First-principles data

[DFT-r2SCAN] TaN (space group P-6m2, no. 187), bound O–vacancy pair, with the vacancy on the Ta site,, O with 2 Ta and 4 N neighbors (remark: not checked against measurements): binding energy of interstitial oxygen to the vacancy excluding ZPE (positive for attraction) = 1.08 eV, vacancy trapping energy of interstitial oxygen with zero-point correction (positive when trapping is favorable) = 1.11 eV
[DFT-r2SCAN] Ni2Al3 (space group P-3m1, no. 164), bound O–vacancy pair, with the vacancy on the Ni site,, O coordinated by 4 Al (remark: not checked against measurements): binding energy of interstitial oxygen to the vacancy excluding ZPE (positive for attraction) = 1.11 eV, vacancy trapping energy of interstitial oxygen with zero-point correction (positive when trapping is favorable) = 1.12 eV
[DFT-r2SCAN] AuAl2 (space group Fm-3m, no. 225), bound O–vacancy pair, with the vacancy on the Al site,, 3-fold Al-coordinated O, one Au atom transferred from the Au to the Al sublattice (remark: not checked against measurements): binding energy of interstitial oxygen to the vacancy excluding ZPE (positive for attraction) = 0.94 eV, vacancy trapping energy of interstitial oxygen with zero-point correction (positive when trapping is favorable) = 0.94 eV
[r2SCAN+rVV10 on rescaled r2SCAN geometries] Rh (space group Fm-3m), O trapped at a vacancy, O next to 3 Rh (remark: not checked against measurements): binding energy of interstitial oxygen to the vacancy excluding ZPE (positive for attraction) = 1.67 eV, trapping energy of interstitial oxygen at the vacancy (positive if trapping is favourable, including r2SCAN zero-point energy) = 1.71 eV
[r2SCAN+rVV10 on rescaled r2SCAN geometries] Ti (space group P63/mmc, no. 194), one oxygen atom captured by a single vacancy, O coordinated by 5 Ti (remark: not checked against measurements; a site further from the vacancy may bind it more): binding energy of interstitial oxygen to the vacancy excluding ZPE (positive for attraction) = -0.04 eV, trapping energy of interstitial oxygen at the vacancy (positive if trapping is favourable, including r2SCAN zero-point energy) = -0.04 eV
[DFT-r2SCAN] TiB2 (space group P6/mmm, no. 191), bound O–vacancy pair, with the vacancy on the B site,, O coordinated by 1 B (remark: not checked against measurements): binding energy of interstitial oxygen to the vacancy excluding ZPE (positive for attraction) = 3.23 eV, vacancy trapping energy of interstitial oxygen with zero-point correction (positive when trapping is favorable) = 3.27 eV
[RPBE on rescaled r2SCAN geometries] Os (space group P63/mmc, no. 194), one oxygen atom captured by a single vacancy, O coordinated by 3 Os (remark: not checked against measurements): binding energy of interstitial oxygen to the vacancy excluding ZPE (positive for attraction) = 3.45 eV, trapping energy of interstitial oxygen at the vacancy (positive if trapping is favourable, including r2SCAN zero-point energy) = 3.48 eV
[PBEsol on rescaled r2SCAN geometries] RuAl (space group Pm-3m), O trapped at a vacancy of Al, O next to 2 Al and 2 Ru, one Ru atom moved from its own site to a site of Al (remark: not checked against measurements; the lone vacancy reconstructs, with one Ru atom moved from its own site to a site of Al): binding energy of interstitial oxygen to the vacancy excluding ZPE (positive for attraction) = 0.97 eV, trapping energy of interstitial oxygen at the vacancy (positive if trapping is favourable, including r2SCAN zero-point energy) = 0.99 eV